First-principles data

According to HSE06, a normal As–As bond plus 2 extra F atoms near the interface of Al₂O₃ with As-terminated In₀.₅Ga₀.₅As(001) (interface 1 (Al₂O₃ on the upper As-terminated In₀.₅Ga₀.₅As(001) face), 1.2 Å into the In₀.₅Ga₀.₅As) (remark: one site in one model; the passivant doesn't stay bonded at the defect; this method missed its lab check) has an A_iso(75As) of the atom with the highest spin population, q = +1 of 780.1 MHz.
According to HSE06, a Si dangling-bond center (•Si≡N3) with its Si replaced by As near the interface between SiO₂ and the underlying Si₃N₄ (at a depth of 6.8 Å in amorphous Si₃N₄ from interface 1) (remark: one site in one model; this method missed its lab check) has an A_iso(75As) of the atom with the highest spin population, q = -1 of 27.4 MHz.